Computed values

According to DFT (PBEsol), Na3PSe4 [Pmn21] (remark: without LO-TO splitting) has a highest zone-center phonon of 438 cm⁻¹.